Y3In4 intermetallic (R-3, #148); r2SCAN; avg. Bader vol. (Y) 18.2 Å³; avg. Bader vol. (In) 32.2 Å³